{"compound": "F segregant at the Σ11 (113)[1-10] STGB in fcc Cu", "system": "one solute atom per 0.85 nm²", "method": "r2SCAN", "remark": "only its sign was checked against measurements", "Δ(2γ_int) per solute atom in the Rice-Wang model, solute in the as-cleaved position (negative = embrittling) [eV]": -1.61, "solute-induced change in work of separation, without solute migration to a more stable surface site [J m⁻²]": -0.30}
{"compound": "B at the Σ13 (510)[001] symmetric tilt grain boundary in bcc Mo", "system": "one solute atom per 0.76 nm²", "method": "RPBE", "remark": "only its sign in r2SCAN was checked against measurements", "change in ideal work of separation per segregant atom, Rice-Wang thermodynamic model, segregant at its most favourable site on either fracture surface (negative if embrittling) [eV]": 0.81}